Computed values

PBEsol+DMFT gives V3GeS8 (Immm, orthorhombic) a largest paramagnetic-state d-shell local moment at long times of 1.091 μ_B, a max. d-shell μ_inst of 1.987 μ_B and a quasiparticle mass enhancement of 2.021.
PBEsol+DMFT gives WCo2 (Immm, orthorhombic) a largest paramagnetic-state d-shell local moment at long times of 0.308 μ_B, a max. d-shell μ_inst of 1.476 μ_B and a quasiparticle mass enhancement of 1.524.
PBEsol+DMFT gives ScMoSnN (P-6m2, hexagonal) a largest paramagnetic-state d-shell local moment at long times of 0.145 μ_B, a max. d-shell μ_inst of 1.741 μ_B and a quasiparticle mass enhancement of 1.120.
PBEsol+DMFT gives Fe7Ga (I4/mmm, tetragonal) a largest paramagnetic-state d-shell local moment at long times of 2.337 μ_B and a max. d-shell μ_inst of 2.624 μ_B.
PBEsol+DMFT predicts that HfTi2N2 (Immm, orthorhombic) (at a pressure of 5 GPa) has a largest paramagnetic-state d-shell local moment at long times of 0.093 μ_B, a max. d-shell μ_inst of 1.504 μ_B and a quasiparticle mass enhancement of 1.138.
PBEsol+DMFT predicts that TaRuSb (F-43m, cubic) (+1.2% uniaxial deformation along [001]) has a largest paramagnetic-state d-shell local moment at long times of 0.000 μ_B and a max. d-shell μ_inst of 1.440 μ_B.
PBEsol+DMFT predicts that Mn3Ni (Pm-3m, cubic) has a largest paramagnetic-state d-shell local moment at long times of 0.763 μ_B, a max. d-shell μ_inst of 2.168 μ_B and a quasiparticle mass enhancement of 1.948.
PBEsol+DMFT gives VZr2CN2 (Imm2) a largest paramagnetic-state d-shell local moment at long times of 0.824 μ_B, a max. d-shell μ_inst of 1.926 μ_B and a quasiparticle mass enhancement of 1.879.